Calculated properties

r2SCAN meta-GGA gives Ag<sub>6</sub>ZrHf (Pmm2, orthorhombic) (remark: metallic, and in good metals electrons carry most of the heat) a bulk over shear modulus of 3.16, a longitudinal sound speed of 4.08 km/s, a transverse sound speed of 1.93 km/s, a mean sound speed of 2.17 km/s, a Debye temperature of 246 K and a minimum lattice thermal conductivity of 0.64 W/(m K).

r2SCAN meta-GGA predicts that Fe<sub>3</sub>MnTe<sub>4</sub> (Cm, monoclinic) has a bulk over shear modulus of 1.75, a longitudinal sound speed of 2.91 km/s, a transverse sound speed of 1.66 km/s, a mean sound speed of 1.84 km/s, a Debye temperature of 182 K and a minimum lattice thermal conductivity of 0.38 W/(m K).

r2SCAN meta-GGA gives IrBa<sub>2</sub>O<sub>4</sub> (I4/mmm, tetragonal) (remark: metallic, and in good metals electrons carry most of the heat) a bulk over shear modulus of 2.27, a longitudinal sound speed of 4.92 km/s, a transverse sound speed of 2.59 km/s, a mean sound speed of 2.90 km/s, a Debye temperature of 347 K and a minimum lattice thermal conductivity of 0.91 W/(m K).

r2SCAN meta-GGA predicts that Sn<sub>4</sub>AgNi<sub>3</sub>Y<sub>2</sub> (P-4m2, tetragonal) (remark: metallic, and in good metals electrons carry most of the heat) has a bulk over shear modulus of 3.60, a longitudinal sound speed of 4.26 km/s, a transverse sound speed of 1.92 km/s, a mean sound speed of 2.16 km/s, a Debye temperature of 237 K and a minimum lattice thermal conductivity of 0.61 W/(m K).

r2SCAN+rVV10 predicts that MnSe (P4/nmm, tetragonal) has a bulk over shear modulus of 1.59, a longitudinal sound speed of 3.04 km/s, a transverse sound speed of 1.78 km/s, a mean sound speed of 1.97 km/s, a Debye temperature of 206 K and a minimum lattice thermal conductivity of 0.45 W/(m K). Experiment gives MnSe (cubic, Fm-3m) a Debye temperature of 360 K.

r2SCAN meta-GGA predicts that Zr<sub>5</sub>Mg (P4/mmm, tetragonal) (remark: metallic, and in good metals electrons carry most of the heat) has a bulk over shear modulus of 2.07, a longitudinal sound speed of 4.61 km/s, a transverse sound speed of 2.50 km/s, a mean sound speed of 2.79 km/s, a Debye temperature of 291 K and a minimum lattice thermal conductivity of 0.66 W/(m K).

r2SCAN meta-GGA predicts that Nb11W5 (Pm-3m) (remark: metallic, and in good metals electrons carry most of the heat) has a bulk over shear modulus of 5.23, a longitudinal sound speed of 4.79 km/s, a transverse sound speed of 1.87 km/s, a mean sound speed of 2.12 km/s, a Debye temperature of 244 K and a minimum lattice thermal conductivity of 0.71 W/(m K).

r2SCAN meta-GGA gives FePt2Au (R-3m) (remark: metallic, and in good metals electrons carry most of the heat) a bulk over shear modulus of 3.88, a longitudinal sound speed of 3.90 km/s, a transverse sound speed of 1.71 km/s, a mean sound speed of 1.93 km/s, a Debye temperature of 232 K and a minimum lattice thermal conductivity of 0.66 W/(m K).

r2SCAN meta-GGA gives AlRu<sub>5</sub>Si<sub>4</sub> (P4/mmm, tetragonal) (remark: metallic, and in good metals electrons carry most of the heat) a bulk over shear modulus of 2.46, a longitudinal sound speed of 6.92 km/s, a transverse sound speed of 3.55 km/s, a mean sound speed of 3.98 km/s, a Debye temperature of 511 K and a minimum lattice thermal conductivity of 1.4 W/(m K).

r2SCAN meta-GGA gives VIr<sub>2</sub>Si (P4/mmm, tetragonal) (remark: metallic, and in good metals electrons carry most of the heat) a bulk over shear modulus of 1.68, a longitudinal sound speed of 5.67 km/s, a transverse sound speed of 3.27 km/s, a mean sound speed of 3.63 km/s, a Debye temperature of 454 K and a minimum lattice thermal conductivity of 1.2 W/(m K).

r2SCAN meta-GGA gives Cu<sub>2</sub>Nb<sub>2</sub>GeSi (P4mm, tetragonal) (remark: metallic, and in good metals electrons carry most of the heat) a bulk over shear modulus of 1.95, a longitudinal sound speed of 6.26 km/s, a transverse sound speed of 3.46 km/s, a mean sound speed of 3.85 km/s, a Debye temperature of 472 K and a minimum lattice thermal conductivity of 1.2 W/(m K).

r2SCAN meta-GGA predicts that pyrochlore Sn<sub>2</sub>Lu<sub>2</sub>O<sub>7</sub> has a bulk over shear modulus of 1.83, a longitudinal sound speed of 6.25 km/s, a transverse sound speed of 3.51 km/s, a mean sound speed of 3.91 km/s, a Debye temperature of 503 K and a minimum lattice thermal conductivity of 1.4 W/(m K).

r2SCAN meta-GGA gives Pt<sub>2</sub>CoZr (P4/mmm, tetragonal) (remark: metallic, and in good metals electrons carry most of the heat) a bulk over shear modulus of 1.93, a longitudinal sound speed of 4.91 km/s, a transverse sound speed of 2.72 km/s, a mean sound speed of 3.03 km/s, a Debye temperature of 363 K and a minimum lattice thermal conductivity of 0.93 W/(m K).

r2SCAN+rVV10 predicts that Sn<sub>3</sub>Ba<sub>14</sub>As<sub>12</sub> (R3, rhombohedral) has a bulk over shear modulus of 1.66, a longitudinal sound speed of 3.46 km/s, a transverse sound speed of 2.00 km/s, a mean sound speed of 2.22 km/s, a Debye temperature of 205 K and a minimum lattice thermal conductivity of 0.40 W/(m K).

r2SCAN meta-GGA predicts that CuRh<sub>4</sub>Zr<sub>3</sub> (Pmmm, orthorhombic) (remark: metallic, and in good metals electrons carry most of the heat) has a bulk over shear modulus of 2.88, a longitudinal sound speed of 5.34 km/s, a transverse sound speed of 2.60 km/s, a mean sound speed of 2.92 km/s, a Debye temperature of 343 K and a minimum lattice thermal conductivity of 0.91 W/(m K).

r2SCAN meta-GGA predicts that Ti<sub>2</sub>HfSc<sub>3</sub>N<sub>6</sub> (C2/m, monoclinic) (remark: metallic, and in good metals electrons carry most of the heat) has a bulk over shear modulus of 1.32, a longitudinal sound speed of 8.84 km/s, a transverse sound speed of 5.42 km/s, a mean sound speed of 5.98 km/s, a Debye temperature of 808 K and a minimum lattice thermal conductivity of 2.3 W/(m K).